DFT results

crystal; symmetry; case; functional; n-type Seebeck coefficient S (CRTA, n = 10²⁰ cm⁻³, T = 300 K) [uV/K]; CRTA Seebeck coefficient α at a p-type carrier density of 10²⁰ cm⁻³ and 300 K [uV/K]
Hf2Ni2AlSb; I-42d, #122; temperature: 300, doping: 20; a constant relaxation time in r2SCAN with spin-orbit coupling; -172; 277
Mg2CdSb2; Ibca, #73; temperature: 300, doping: 20; a constant relaxation time in r2SCAN with spin-orbit coupling; -61; 110
MoSeS; P-6m2, #187; temperature: 300, doping: 20; a constant relaxation time in r2SCAN with spin-orbit coupling; -136; 157
LiTl5Ag4S10; I-4, #82; temperature: 300, doping: 20; a constant relaxation time in r2SCAN with spin-orbit coupling; -25; 196
ScAl3C3; P63/mmc, #194; temperature: 300, doping: 20; a constant relaxation time in r2SCAN; -133; 75